DFT results

Within DFT-r2SCAN, BaSnS2 in P21/c, no. 14 is found to have a magnetic moment of 0.0 Bohr magnetons per atom.
Within HSE06+D3, YAlTeS2 in P-3m1, no. 164 is found to have a magnetic moment of 0.0 Bohr magnetons per atom.
Within DFT-r2SCAN, NaCu5S3 in P6322, no. 182 is found to have a magnetic moment of 0.0 Bohr magnetons per atom.
Cs5La12Ga18Ge10 in Pmm2, no. 25 was studied in r²SCAN+rVV10 (remark: the magnetic order is undecided), where its magnetic moment equals 0.0 Bohr magnetons per atom.
Within DFT-r2SCAN, RhSnCl5 in P212121 is found to have a magnetic moment of 0.0 Bohr magnetons per atom.
TaFe3 in P63/mmc, no. 194 was studied in DFT-r2SCAN, where its magnetic moment equals 1.4 Bohr magnetons per atom.
Pa2SnO6 in Cmcm, no. 63 was studied in DFT-r2SCAN, where its magnetic moment equals 0.0 Bohr magnetons per atom.
Within DFT-r2SCAN, Ge5As4 in Pnma, no. 62 is found to have a magnetic moment of 0.0 Bohr magnetons per atom.